Calculated properties

crystal & system & theory & remark & core-level Hf 4f7/2 binding energy (from the vacuum level of the adsorbate-free surface, calibrated to one measured line) [eV] \\
\hline
hydroxylated monoclinic HfO2(-111), with 2.3 terminal OH and 2.3 bridging OH per nm² & surface Hf atom (bonded to 6 O, and to Ru of the adsorbate; 1.9 Å below the adsorbate-free surface's top heavy atom) beside the adsorbed product of the step O-H* + Ru(EtCp)2 → O-Ru(EtCp)* + EtCpH, coverage 0.76 per nm² & HSE06 ΔSCF on r2SCAN+rVV10 geometries & its lab check passed, but had no case like this; its calibration, in a metal, may not carry over; the product may have lower forms; less sure for a transition metal in a compound & 21.00 \\